Simulation summary

* TiGeSi(001) slab [C2/c], 8.7 Å thick film: PBE density of states N(E) averaged over approximately E_F ± 0.2 eV 0.771 states/eV per atom